* HfO2 (hafnium dioxide) in #29, Sr substituting for Hf, charge -1, spin 1/2, about C1 symmetry, nucleus: O with 1 O at 2.07 Å and 4 Hf at 2.18 to 2.32 Å, 2.07 Å from the atom with the most spin: PBEsol on HSE06 geometries (remark: this charge is never the stable one; the electron may be partly the host's own) ¹⁷O Fermi contact term -52.7 MHz, anisotropic ¹⁷O hyperfine coupling constant b (A∥ = a + 2b) -54.1 MHz, ¹⁷O nuclear quadrupole coupling e²Qq/h -4.96 MHz, Voronoi spin population of the atom 0.340 electrons
* θ-Al2O3 in C2/m, Mg on Al's site next to Si on Al's site, charge +1, spin 1/2, on the Al site with 4 O at a mean 1.77 Å and the Al site with 6 O at a mean 1.93 Å, about C1 symmetry, nucleus: O with 3 Al at 1.76 to 1.89 Å, 2.96 Å from the atom with the most spin: DD-PBE0 on HSE06 geometries (remark: HSE06, which gave the structure, may spread the hole too far) ¹⁷O Fermi contact term -4.96 MHz, anisotropic ¹⁷O hyperfine coupling constant b (A∥ = a + 2b) -4.45 MHz, ¹⁷O nuclear quadrupole coupling e²Qq/h 2.64 MHz, Voronoi spin population of the atom 0.022 electrons
* m-zirconium oxide, Ge substituting for Zr next to C substituting for O, charge +1, spin 1/2, on the O site with 4 Zr at a mean 2.21 Å, about C1 symmetry, nucleus: O with 3 Zr at 2.09 to 2.22 Å, 2.83 Å from the atom with the most spin: PBEsol on HSE06 geometries (remark: this charge is never the stable one) ¹⁷O Fermi contact term -4.82 MHz, anisotropic ¹⁷O hyperfine coupling constant b (A∥ = a + 2b) -1.38 MHz, ¹⁷O nuclear quadrupole coupling e²Qq/h 0.80 MHz, Voronoi spin population of the atom 0.010 electrons
* ordered Hf0.5Zr0.5O2 in #7, N substituting for O next to La substituting for Zr, polar orthorhombic phase, Hf and Zr in alternate (001) planes, charge +1, spin 1/2, on the O site with 2 Hf and 2 Zr at a mean 2.19 Å, about C1 symmetry, nucleus: O with 1 N at 1.35 Å, 1 Zr at 2.25 Å and 2 Hf at 2.33 to 2.45 Å, 1.35 Å from the atom with the most spin: r2SCAN on HSE06 geometries (remark: in a test radical the isotropic part was over 25% off the all-electron value) ¹⁷O Fermi contact term -35.8 MHz, anisotropic ¹⁷O hyperfine coupling constant b (A∥ = a + 2b) -37.8 MHz